Simulation summary

We ran DFT (r2SCAN) on SrMgGaSn2 (I-4m2) and found that its electrons per atom (filled shells, Sn 5p) is 3.4 and its band centre from the Fermi level (filled shells, Sn 5p) is -2.54 eV.

When Ag2HgSiO4 (Fmm2) is calculated with DFT (r2SCAN), the electrons per atom (filled shells, O 2p) is 5.2 and the band centre from the valence band top (filled shells, O 2p) is -3.55 eV.